First-principles data

With HSE06 hybrid DFT, we obtain for SrTa2S5O (Cm) (+2% uniaxial strain along [001], other dimensions held) a calculated smallest direct gap of 2.122 eV.

With HSE06 hybrid DFT, we obtain for Cd<sub>2</sub>PbTe<sub>3</sub> (Pmn2<sub>1</sub>) a calculated smallest direct gap of 2.014 eV.

With DD-RSH-CAM, we obtain for 2H-AlCuO<sub>2</sub> (under uniaxial strain of -4.5% in the [1-100] direction, other dimensions fixed) a calculated smallest direct gap of 4.906 eV.

Calculations on stannite Cu<sub>2</sub>HgSiTe<sub>4</sub> (uniaxially strained by +1.6% along [100]) with PBE0+SOC yield a calculated smallest direct gap of 1.200 eV, an energy relative to the unstrained cell of 0.974 meV/atom and a uniaxial stress, positive in tension of 0.705 GPa.

Calculations on LiPSr (P4/nmm) with HSE06 hybrid DFT yield a calculated smallest direct gap of 1.547 eV.

With HSE06 hybrid DFT, we obtain for F<sub>2</sub>IRb (P6<sub>3</sub>/mmc) (same cell size and shape as CsIF<sub>2</sub>) a calculated smallest direct gap of 3.696 eV.

Calculations on Cd<sub>3</sub>S<sub>5</sub>SeZn<sub>3</sub> (P3m1) with r2SCAN meta-GGA yield a calculated smallest direct gap of 1.712 eV.

With GGA-PBEsol, we obtain for Cs2KRbAu4Se4 (Imm2) a calculated smallest direct gap of 1.893 eV.

With r2SCAN+D3(BJ), we obtain for BaV2As2O11 (R-3m) (on the lattice of BaTa2As2O11) a calculated smallest direct gap of 0.604 eV.

With r2SCAN meta-GGA, we obtain for As<sub>4</sub>Sn<sub>3</sub> (P-43m) a calculated smallest direct gap of 0.867 eV.

Calculations on CdF<sub>6</sub>Sn (Fm-3m) with r2SCAN0 yield a calculated smallest direct gap of 7.287 eV.

With r2SCAN+D3(BJ), we obtain for Cl<sub>5</sub>H<sub>2</sub>In (P1) a calculated smallest direct gap of 3.972 eV.